Simulation summary

La3InC in Pm-3m, no. 221, r2SCAN structure by PBEsol + Boltzmann transport with a constant mean free path (remark: the same calculation in r2SCAN missed its lab check) => Hall carrier density at 295 K from the absolute value of the average Hall coefficient 1.81 ×10²² cm⁻³, Hall mobility μH at 295 K per nanometer of mean free path 1.34 cm² V⁻¹ s⁻¹